crystal & space group & system & functional & result & experiment \\
\hline
ScHSSe & No. 36 & +2% biaxial strain in the (010) plane & HSE06+D3(BJ) & energy at which optical absorption first reaches 10 per micrometre 3.140 eV; optical reflectivity at a wavelength of 589 nm 18.14 %; index of refraction at 589 nm 2.484; extinction coefficient at 589 nm 0.000; index of refraction at 193 nm 1.724; extinction coefficient at 193 nm 1.399 & - \\
GaAlO₃ & No. 62 & on the lattice of ScAlO3 & DFT (PBEsol) & energy at which optical absorption first reaches 10 per micrometre 3.564 eV; optical reflectivity at a wavelength of 589 nm 14.54 %; index of refraction at 589 nm 2.232; extinction coefficient at 589 nm 0.001; index of refraction at 193 nm 2.065; extinction coefficient at 193 nm 0.570 & - \\
YAlCO & P63mc & - & OFR2 & energy at which optical absorption first reaches 10 per micrometre 2.568 eV; optical reflectivity at a wavelength of 589 nm 27.64 %; index of refraction at 589 nm 3.217; extinction coefficient at 589 nm 0.005; index of refraction at 193 nm 2.456; extinction coefficient at 193 nm 1.174 & - \\
MgHg₂S₃ & No. 9 & - & DFT (PBEsol) & energy at which optical absorption first reaches 10 per micrometre 2.158 eV; optical reflectivity at a wavelength of 589 nm 25.83 %; index of refraction at 589 nm 2.995; extinction coefficient at 589 nm 0.438; index of refraction at 193 nm 2.316; extinction coefficient at 193 nm 1.456 & - \\
nitrogen & No. 71 & at 1.5 GPa & r²SCAN+D3(BJ) & energy at which optical absorption first reaches 10 per micrometre 8.257 eV; optical reflectivity at a wavelength of 589 nm 3.977 %; index of refraction at 589 nm 1.498; extinction coefficient at 589 nm 0.000; index of refraction at 193 nm 1.680; extinction coefficient at 193 nm 0.000 & N2 (solid) at ambient pressure: refractive index 1.22 (4 K) \\
YLuN₂ & No. 164 & at 4 GPa & DFT (r2SCAN) & energy at which optical absorption first reaches 10 per micrometre 1.195 eV; optical reflectivity at a wavelength of 589 nm 25.94 %; index of refraction at 589 nm 2.813; index of refraction at 193 nm 2.462; extinction coefficient at 193 nm 1.030 & - \\
orthorhombic perovskite yttrium scandate & - & - & GW (G0W0 from r²SCAN) & energy at which optical absorption first reaches 10 per micrometre 7.200 eV; optical reflectivity at a wavelength of 589 nm 10.61 %; index of refraction at 589 nm 1.966; extinction coefficient at 589 nm 0.000; index of refraction at 193 nm 2.397; extinction coefficient at 193 nm 0.000 & - \\
octahydridosilsesquioxane (Si₂O₃H₂) & - & - & r²SCAN+D3(BJ) & energy at which optical absorption first reaches 10 per micrometre 7.812 eV; optical reflectivity at a wavelength of 589 nm 5.049 %; index of refraction at 589 nm 1.580; extinction coefficient at 589 nm 0.000; index of refraction at 193 nm 1.790; extinction coefficient at 193 nm 0.000 & - \\
PbGe3Te4 & R3m & at 1 GPa & PBEsol0 & energy at which optical absorption first reaches 10 per micrometre 1.899 eV; optical reflectivity at a wavelength of 589 nm 53.64 %; index of refraction at 589 nm 6.227; extinction coefficient at 589 nm 1.224; index of refraction at 193 nm 1.226; extinction coefficient at 193 nm 2.270 & - \\
LiTcO4 & Cmcm & - & DFT (r2SCAN) & energy at which optical absorption first reaches 10 per micrometre 3.728 eV; optical reflectivity at a wavelength of 589 nm 15.52 %; index of refraction at 589 nm 2.300; extinction coefficient at 589 nm 0.000; index of refraction at 193 nm 2.605; extinction coefficient at 193 nm 0.954 & - \\
K2NiF4-type calcium orthogermanate & No. 139 & +1.5% biaxial strain in the (100) plane & TASK & energy at which optical absorption first reaches 10 per micrometre 6.161 eV; optical reflectivity at a wavelength of 589 nm 8.075 %; index of refraction at 589 nm 1.794; extinction coefficient at 589 nm 0.000; index of refraction at 193 nm 2.133; extinction coefficient at 193 nm 0.178 & - \\
BaMgNH & No. 186 & - & DD-r²SCANH & energy at which optical absorption first reaches 10 per micrometre 3.312 eV; optical reflectivity at a wavelength of 589 nm 17.19 %; index of refraction at 589 nm 2.417; extinction coefficient at 589 nm 0.000; index of refraction at 193 nm 1.901; extinction coefficient at 193 nm 1.309 & - \\
PtGe₂O₄ & No. 14 & - & GW (G0W0 from HSE06) & energy at which optical absorption first reaches 10 per micrometre 3.280 eV; optical reflectivity at a wavelength of 589 nm 18.71 %; index of refraction at 589 nm 2.525; extinction coefficient at 589 nm 0.000; index of refraction at 193 nm 2.520; extinction coefficient at 193 nm 0.971 & - \\
CuAu-ordered copper indium sulfide & No. 115 & -1.6% biaxial strain in the (001) plane & GW (G0W0 from HSE06) & energy at which optical absorption first reaches 10 per micrometre 2.465 eV; optical reflectivity at a wavelength of 589 nm 23.29 %; index of refraction at 589 nm 2.821; extinction coefficient at 589 nm 0.331; index of refraction at 193 nm 2.518; extinction coefficient at 193 nm 1.416 & unstrained CuInS2 (chalcopyrite, I-42d): refractive index 2.6 \\
CsBrF6 & R-3m & - & DFT (r2SCAN) & energy at which optical absorption first reaches 10 per micrometre 4.139 eV; optical reflectivity at a wavelength of 589 nm 8.189 %; index of refraction at 589 nm 1.802; extinction coefficient at 589 nm 0.000; index of refraction at 193 nm 1.383; extinction coefficient at 193 nm 0.315 & - \\
AgH₂OCl & No. 51 & +2% biaxial strain in the (001) plane & r²SCAN+D4 & energy at which optical absorption first reaches 10 per micrometre 4.376 eV; optical reflectivity at a wavelength of 589 nm 9.344 %; index of refraction at 589 nm 1.881; extinction coefficient at 589 nm 0.001; index of refraction at 193 nm 1.978; extinction coefficient at 193 nm 0.565 & - \\
sulphur trioxide & No. 14 & +2.25% shear strain between [001] and [010] & rev-vdW-DF2 & energy at which optical absorption first reaches 10 per micrometre 6.039 eV; optical reflectivity at a wavelength of 589 nm 7.927 %; index of refraction at 589 nm 1.784; extinction coefficient at 589 nm 0.000; index of refraction at 193 nm 2.452; extinction coefficient at 193 nm 0.266 & - \\
YBiCu₂Te₄ & No. 10 & - & SCAN0 & energy at which optical absorption first reaches 10 per micrometre 3.004 eV; optical reflectivity at a wavelength of 589 nm 31.75 %; index of refraction at 589 nm 3.581; extinction coefficient at 589 nm 0.000; index of refraction at 193 nm 1.590; extinction coefficient at 193 nm 2.128 & - \\
rhombohedral Ba₂BiTaO₆ & - & - & DFT (r2SCAN) & energy at which optical absorption first reaches 10 per micrometre 3.582 eV; optical reflectivity at a wavelength of 589 nm 16.68 %; index of refraction at 589 nm 2.380; extinction coefficient at 589 nm 0.000; index of refraction at 193 nm 1.886; extinction coefficient at 193 nm 1.519 & - \\
Mg₂HgZnS₄ & No. 8 & -3% biaxial strain in the (010) plane & DFT (r2SCAN) & energy at which optical absorption first reaches 10 per micrometre 2.861 eV; optical reflectivity at a wavelength of 589 nm 20.49 %; index of refraction at 589 nm 2.635; extinction coefficient at 589 nm 0.203; index of refraction at 193 nm 2.746; extinction coefficient at 193 nm 1.495 & - \\
montroydite (mercury(II) oxide) & - & -0.8% uniaxial strain along [010] & rev-vdW-DF2 & energy at which optical absorption first reaches 10 per micrometre 2.451 eV; optical reflectivity at a wavelength of 589 nm 23.93 %; index of refraction at 589 nm 2.890; extinction coefficient at 589 nm 0.254; index of refraction at 193 nm 2.040; extinction coefficient at 193 nm 1.214 & unstrained HgO (yellow, Pnma): refractive index 2.37 \\
La₂PbHfO₆ & No. 146 & - & DFT (r2SCAN) & energy at which optical absorption first reaches 10 per micrometre 3.651 eV; optical reflectivity at a wavelength of 589 nm 15.22 %; index of refraction at 589 nm 2.279; extinction coefficient at 589 nm 0.000; index of refraction at 193 nm 2.400; extinction coefficient at 193 nm 1.444 & - \\
NaCdF₃ & No. 161 & +2% uniaxial strain along [11-20] & LAK & energy at which optical absorption first reaches 10 per micrometre 5.505 eV; optical reflectivity at a wavelength of 589 nm 3.381 %; index of refraction at 589 nm 1.451; extinction coefficient at 589 nm 0.000; index of refraction at 193 nm 1.596; extinction coefficient at 193 nm 0.269 & - \\
BaCu2Se2 & Pnma & +3% biaxial strain in the (001) plane, other dimensions held & hybrid DFT (HSE06) & energy at which optical absorption first reaches 10 per micrometre 2.790 eV; optical reflectivity at a wavelength of 589 nm 24.93 %; index of refraction at 589 nm 2.976; extinction coefficient at 589 nm 0.222; index of refraction at 193 nm 2.119; extinction coefficient at 193 nm 1.392 & - \\